Simulation summary

Compound	Space group	Case	Method	Result
ordered Sn0.5Si0.5O2 (100) surface	#31	7.4 Å slab	HSE06@PBE	calculated band gap 2.24 eV
ZrTiVN3	P-3m1	-	DFT-r2SCAN	density of states within about 0.4 eV of the Fermi energy 0.522 states/eV per atom